Computed values

amorphous SiO2 slab bearing 4.1 OH per square nanometer of surface, band of the O-H stretch of OH bonded to Si (2 modes per cell) at the reacting site before the step O-H* + Si(nPr)(OMe)3 → O-Si(nPr)(OMe)2* + MeOH, 1.5 nm² surface cell by DFT (PBEsol) (remark: one small patch, and a learned potential made the glass) => mean length of the stretching bonds 0.970 Å
Si(111) with adsorbed H covering the rest of the surface, band of the Si-H stretch of SiH bonded to three Si (one mode per cell) at the reacting site after the step SiH4(g) → SiH3* + H* (at two neighbouring top atoms (bare Si and bare Si)), 1.2 nm² surface cell by r2SCAN+rVV10 (remark: the product may have lower forms) => mean length of the stretching bonds 1.495 Å, Cartesian force constant between the bond's two atoms (along the bond) 15.8 eV/Å²
bare β-Si3N4(0001), band of the antisymmetric C-H stretch of CH3 bonded to N (the higher in wavenumber of 2 such; 4 modes per cell) at the reacting site after the step Hf(NEtMe)4 → Hf(NEtMe)3* + NEtMe*, 1.5 nm² cell by rev-vdW-DF2 (remark: the product may have lower forms) => mean length of the stretching bonds 1.101 Å
hydroxyl-covered monoclinic HfO2(001) with 7.6 bridged OH groups per nm², band of the O-H stretch of OH bonded to two Hf (one mode per cell) at the reacting site before the step O-H* + SiMe3(NMe2) → O-SiMe3* + HNMe2, 1.1 nm² surface cell by r2SCAN+rVV10 => mean length of the stretching bonds 0.961 Å, Cartesian force constant between the bond's two atoms (along the bond) 49.6 eV/Å²